Simulation summary

Compound & Space group & Case & Method & Remark & Result & lab value \\
\hline
wolframite-type NiMoO$_{4}$ & #13 & ε$_{biax}$ = -1% in the (001) plane & PBEsol & not the ground state & lowest optical phonon at the zone centre (negative if imaginary) 113.7 cm⁻¹ & - \\
BaIn$_{2}$Ga$_{2}$ & #139 & ε$_{biax}$ = +3.6% in the (110) plane & PBEsol & - & volume 26.4 Å³ per atom & - \\
alpha-HgS & - & - & rVV10 & - & formation energy -0.19 eV per atom & formation enthalpy = -58.2 kJ/mol (α (cinnabar), 298 K) \\
In$_{7}$PAs$_{5}$Sb & #160 & - & PET-OMat-S (machine-learned potential) & - & shear modulus (Hill average) 23.63 GPa; Young's modulus (Hill average) 60.74 GPa; elastic constant C11 82.68 GPa; elastic constant C12 31.43 GPa; elastic constant C13 26.41 GPa; elastic constant C33 90.96 GPa & - \\